Calculations on L12 Au3Ni (at a pressure of 8 GPa) with GGA-PBEsol yield an a-axis lattice constant of 3.919 Å, a crystallographic density D_x of 17.92 g/cm^3, a mean nearest-neighbour distance of 2.771 Å, a shortest Au nearest-neighbour distance of 2.771 Å, a maximum first-shell bond length around gold of 2.771 Å and a volumetric strain of -3.851 %. With GGA-PBEsol, we obtain for PbSi3CGe3 [Pmm2, No. 25] an a-axis lattice constant of 3.889 Å, a lattice parameter b of 7.624 Å, a cell parameter along the c axis of 5.479 Å, a crystallographic density D_x of 5.330 g/cm^3 and a mean nearest-neighbour distance of 2.187 Å.